Calculated properties

According to r2SCAN+U, Mg2Nb2MoO8 in C2/c, no. 15 has a cell volume per atom of 11.4 Å³ per atom. At the r2SCAN+rVV10 level, BaBiSb in P2_1/m, no. 11 shows a cell volume per atom of 36.3 Å³ per atom.